Computed values

- AlZn (P4/mmm), Cu incorporated on the Zn sublattice (Cu_Zn), 1 in every 16 substituted: GGA-PBEsol density of states within about 0.4 eV of the Fermi level 0.312 states/eV per atom
- AlGa3InP5(010) slab (Cm), 5.9 Å thick film: HSE ionization potential 5.92 eV
- 1T-VS2, Ag incorporated on the vanadium sublattice (Ag_V), 1 in every 9 substituted: PBEsol+DMFT largest lasting moment of a d shell in the paramagnet 0.550 μB, largest instantaneous moment of a d shell 1.870 μB
- CuRbTe3(001) slab (C2/c), 15.4 Å thick film: LDA (remark: doubtful: it includes the strain energy of another functional's geometry) surface energy 0.35 J/m²
- Rb2CaThSe4 (P2/m), neutral Th vacancy, 32-atom cell, from the pure elements: GGA-PBEsol formation energy 10.23 eV
- AlAgMg2S4 (I-42m): vdW-DF3-opt2 mean electron effective mass 0.24 electron masses
- chalcopyrite GaCuSe2, Mo incorporated on the Ga sublattice (Mo_Ga), 1 in every 8 substituted: SOGGA (remark: doubtful: it includes the strain energy of another functional's geometry) substitution energy 2.66 eV
- Cr3MoV4 (Pmmm), neutral vanadium-site vacancy (v_V) (next to 4 Cr and 4 Mo), 32-atom host supercell: HSE density of states within about 0.4 eV of the Fermi level 0.715 states/eV per atom
- TiPo(10-10) slab (P63/mmc), 9.7 Å thick film: LDA work function 3.82 eV
- SrSiO3 (Pna21): GGA-PBEsol (remark: without LO-TO splitting) highest zone-center phonon frequency 1031 cm⁻¹
- SnZn2Se4 (I-42m), Sb incorporated on the Sn sublattice (Sb_Sn), 1 in every 5 substituted: LDA (remark: doubtful: it includes the strain energy of another functional's geometry) substitution energy 1.37 eV
- Li2YScSe4 (P2/m), Pb substituting for Sc, 1 in 4: GGA-PBEsol substitution energy 4.17 eV
- Ag2HgGeSTe3 (Cm), Cl substituting for S, 1 in 4: HSE theoretical widest gap near the Fermi level 0.583 eV, theoretical gap between filled and empty levels 0.000 eV
- AlNiRhMn (F-43m): r²SCAN (remark: doubtful: it includes the strain energy of another functional's geometry) formation energy -0.69 eV per atom
- Y5N(11-20) slab (R-3m), 3.5 Å thick film: r²SCAN mean distance to the nearest neighbour 2.788 Å, distance between the film's outermost nuclei 2.045 Å, shortest distance between two atoms 2.200 Å
- ordered Hf0.8Zr0.2C (I4/mmm), neutral Hf interstitial (Hf_i), 50-site supercell, all Δμ = 0 relative to the elemental phases: GGA-PBEsol formation energy 10.15 eV
- Hg3Zn2S2Te3 (Cm): r²SCAN lattice constant c 17.97 Å, density 6.804 g/cm³, mean distance to the nearest neighbour 2.563 Å, mean distance from Zn to its 4 nearest neighbours 2.535 Å
- Sn5Pd2La4(110) slab (C2/m), 8.6 Å thick film: r²SCAN work function 3.82 eV
- NbRb2I6 (Fm-3m): WC formation energy -1.23 eV per atom
- Ti2FeCoSb2 (P-4m2), neutral Co-on-Fe antisite, 24-atom cell: PBEsol+DMFT largest lasting moment of a d shell in the paramagnet 1.184 μB, largest instantaneous moment of a d shell 1.916 μB
- LaK2O6At (Fm-3m), Te incorporated on the At sublattice (Te_At), 1 in every 4 substituted: TASK net spin moment of the cell 0.988 μB, largest spin moment on one atom 0.138 μB
- AuBaSbTe3 (P21/m), Bi incorporated on the Te sublattice (Bi_Te) (next to 1 Au and 2 Sb), 1 in every 12 substituted: r²SCAN lattice constant a 9.314 Å, lattice constant b 4.482 Å
- Cu2P, (111) film, about 12 Å thick, with Pd for the outermost Cu: GGA-PBEsol work function 4.53 eV
- Pd2CaSiP(100) slab (I4mm), 8.2 Å thick film: r²SCAN surface energy 1.19 J/m²